First-principles data

At the r²SCAN level, ruthenium atom in place of aluminum at the Σ5 [001](310) symmetric tilt grain boundary in L12 Al3Sc (substituting on the most open Al site, one solute atom per 1.06 nm²) (remark: not checked against measurements) shows a ΔE_seg from a substitutional site in bulk Al3Sc (negative = attractive) of -0.01 eV.